DFT results

1. Ti2Pt2AlP (R3m), Co substituting for Pt (next to 1 Al, 3 P and 4 Ti), 1 in 8: DFT (PBEsol) (remark: doubtful: the moment doesn't fit the electron count, so bands are partly filled on this k-mesh) net magnetic moment of the simulation cell (spin only) 0.778 μ_B, largest local magnetic moment (spin contribution) 0.097 μ_B
2. Li2SiGeO5 (Cc): HSE06@PBE computed bandgap 6.25 eV
3. IrCoSi₂ (P2₁), (001) surface, 18.5 Å slab: r2SCAN+rVV10 computed bandgap 0.00 eV
4. rock-salt NbC (Fm-3m), (001) surface, 9.0 Å slab: DFT (PBE) nearest-neighbor distance averaged over all atoms 2.146 angstrom, height difference between the highest and lowest nuclei in the film 6.803 angstrom, minimum nearest-neighbour distance 2.052 angstrom
5. NaIn₂ (P6/mmm), (10-11) surface, 13.8 Å slab: DFT (PBE) nearest-neighbor distance averaged over all atoms 3.123 angstrom, height difference between the highest and lowest nuclei in the film 11.46 angstrom, minimum nearest-neighbour distance 2.993 angstrom
6. CaCdF₄ (C2/m), (100) surface, 18.7 Å slab: HSE06@PBE computed bandgap 6.47 eV
7. Mg3Zn3Se5O (R3), neutral Se vacancy (site 2 of 3), 24-atom cell, from the pure elements: r2SCAN meta-GGA (remark: doubtful: it includes the strain energy of another functional's geometry) energy of formation 3.57 eV
8. TiNbGe2Si2 (C2), (100) surface, 6.4 Å film: DFT (PBE) E_vac − EF 4.20 eV